Simulation summary

At the vdW-DF2 level, Y$_3$Fe$_2$B$_2$N$_3$(100) surface (space group I4/mmm) (film thickness 5.1 Å) (remark: doubtful: it includes the strain energy of another functional's geometry) shows a surface energy of 2.1 J/m^2.
According to r2SCAN, a neutral Ta-site vacancy (site 2 of 2) in Ta$_2$Nb$_4$C$_3$ (space group Cm) (vs. pure elements, 27 atoms/cell) has a defect formation enthalpy ΔH$_f$ of 5.1 eV.
According to r2SCAN, a neutral Ag-site vacancy (next to 9 Ag, 2 Ca and 1 Zn) in CaAg$_{11}$Zn (space group P$\bar{1}$) (26-atom simulation cell) has a mean density of states in a window of roughly ±0.4 eV centred on E$_F$ of 0.302 states/eV per atom.
At the LDA level, an As dopant on a N site (site 1 of 5) in Ga$_8$N$_5$P$_3$ (space group P3m1) (1 out of 15) (remark: doubtful: it includes the strain energy of another functional's geometry) shows a substitution energy of 1.0 eV.